First-principles data

| Crystal | Space group | System | Method | Frequency of the lowest Γ-point optical mode (negative values denote imaginary frequencies) [1/cm] |
|---|---|---|---|---|
| NbP (niobium phosphide) | I41md | +0.5% (001) biaxial strain | GGA-PBEsol | 183.9 |
| PdCdIn8 | C222 | - | SevenNet-l3i5 (machine-learned potential) | 23.30 |
| HfS2 (hafnium disulphide) | - | sheet | MS2 | 157.4 |
| BaCaHf2O6 | P4/mmm | - | GGA-PBE | -138.6 |
| AlGa2InSe6 | Cm | - | MACE-MPA-0 (machine-learned potential) | 47.12 |
| hexagonal gallium(II) sulfide | - | +3% (0001) biaxial strain | PBE+D3(BJ) | 23.11 |
| CuAu-ordered AlGaN2 | - | - | SevenNet-l3i5 (machine-learned potential) | 245.2 |
| AsGa2Sb | P3m1 | - | GGA-PBE | 44.79 |